Computed values

We ran r2SCAN meta-GGA on ThPtGe in F4̄3m, no. 216 and found that its mean atomic volume is 24.2 Å³/atom.

We ran r²SCAN+rVV10 on Ag₂Al₂SeS₃ in C2, no. 5 and found that its computed band gap is 2.30 eV.

We ran HSE06 hybrid DFT on HfSnO4 in Cmmm and found that its computed band gap is 4.12 eV.

When Co7GeN in F-43m is calculated with r2SCAN meta-GGA, the largest local moment is 2.16 μB, the net magnetization is 1.22 T, the absolute value of the spin polarization at E_F is 13 % and the E(lowest non-FM order) − E(FM) is 28 meV per magnetic atom.

We ran r2SCAN meta-GGA on a (102) slab of Al₂GeS in I4̄2d, no. 122 and found that its E_surf is 0.82 J m⁻².

When a neutral vacancy on the N sublattice in Zr₂TaN₃ in I4/mmm, no. 139 (in the nitrogen-rich limit) is calculated with r2SCAN meta-GGA, the formation enthalpy is 1.03 eV.

When Zn₂Ta₂NF₁₁ in Cmmm, no. 65 is calculated with HSE06 hybrid DFT, the formation energy is -2.82 eV atom⁻¹.

We ran r2SCAN meta-GGA on the (10-10) surface of PdSn in P63/mmc and found that its E_surf is 0.98 J m⁻².

When Hf₅TlB₈Bi in P3m1, no. 156 is calculated with DFT (PBEsol), the formation energy is -0.85 eV atom⁻¹.

When Gd₁₂Al₁₂O₃₅ in Pm, no. 6 is calculated with HSE06 hybrid DFT, the computed band gap is 3.29 eV.

When LiFePO4 (Pnma) is measured, the density is 3.5 g/cm³. We ran HSE06 hybrid DFT on olivine lithium iron phosphate and found that its computed lowest direct bandgap is 4.19 eV, its ρ is 3.60 g cm⁻³ and its energy above the lowest-energy combination of other phases is -7 meV per atom.

When NaBC in P63/mmc is calculated with GW (G₀W₀@r²SCAN), the computed band gap is 1.66 eV.